compound	symmetry	case	functional	remark	result	expt.
InGa₅PAs₅	Cm, no. 8	(010)-plane biaxial strain: -1.5%	DFT-PBE	doubtful: the gap is so narrow that the bands may be inverted	hole eff. mass (directional harmonic avg.) 0.068 m₀	-
Cs₂LiVO₄	Cmc2₁, no. 36	(001)-plane biaxial strain: -2%	PBE+U	doubtful	hole eff. mass (directional harmonic avg.) 3.711 m₀	-
LaYAlGaO₆	R3, no. 146	(0001)-plane biaxial strain: +1.5%	DFT-PBE	-	hole eff. mass (directional harmonic avg.) 1.120 m₀; energy relative to the unstrained structure 5.831 meV atom⁻¹; mean biaxial stress (tension positive) 5.654 GPa	-
GeSi4C5	R3m	+1.5% biaxial strain in the (0001) plane	DFT-PBE	-	hole eff. mass (directional harmonic avg.) 0.636 m₀; energy relative to the unstrained structure 8.046 meV atom⁻¹; mean biaxial stress (tension positive) 7.788 GPa	-
SrAl2HfO6	R32	-	rev-vdW-DF2+U	doubtful	hole eff. mass (directional harmonic avg.) 1.070 m₀	-
NaMnBi	P4/nmm, no. 129	(110)-plane biaxial strain: -1.5%	TASK	-	hole eff. mass (directional harmonic avg.) 0.325 m₀; maximum local spin moment 4.322 μ_B	unstrained NaMnBi (PbFCl type, P4/nmm): ordered moment = 4.58 μB (for Mn, extrapolated to 0 K)
Ga4Se3S	P3m1	-1.5% biaxial strain in the (0001) plane	rev-vdW-DF2	-	hole eff. mass (directional harmonic avg.) 0.286 m₀; energy relative to the unstrained structure 4.250 meV atom⁻¹; mean biaxial stress (tension positive) -1.813 GPa	-
KMgYN2	P-4m2	at 3 GPa	DFT-PBEsol	doubtful	hole eff. mass (directional harmonic avg.) 2.598 m₀	-